CH2NCH adsorbed on the Al/Cu-terminated (001) surface of η2-CuAl, indexed with b < c < a; rev-vdW-DF2; shortest bond from adsorbate C to surface Al 2.00 Å; shortest bond from adsorbate N to surface Al 1.98 Å; longest C-H bond length within the adsorbate 1.11 Å; longest C-N bond length within the adsorbate 1.44 Å